First-principles data

PET-MAD-S 1.6 (machine-learned potential) gives Li4AgCl5 (#160) (uniaxially strained by -2% along [1-100]) a strain-induced change in total energy of 0.565 meV atom⁻¹ and a uniaxial stress (+ tensile, − compressive) of -0.388 GPa.
PET-OMAD-S (machine-learned potential) predicts that bcc Li (uniaxially strained by -1.2% along [001]) has a strain-induced change in total energy of -0.023 meV atom⁻¹ and a uniaxial stress (+ tensile, − compressive) of 0.005 GPa.